Q: What does DFT-r2SCAN give for the point defect Zn$_\text{Mg}^{0}$ (site 4 of 4) in orthorhombic ordered Mg$_{0.875}$Zn$_{0.125}$O (Cmmm) (supercell size: 64 atoms)?
A: The calculated maximum bandgap in the neighbourhood of the Fermi energy is 4.405 eV and the calculated highest occupied to lowest unoccupied eigenvalue gap is 4.405 eV.

Q: What does PBE0@PBE give for monoclinic In$_{2}$GaAl$_{2}$As$_{5}$ (Cm)?
A: The calculated maximum bandgap in the neighbourhood of the Fermi energy is 1.561 eV and the calculated highest occupied to lowest unoccupied eigenvalue gap is 1.561 eV.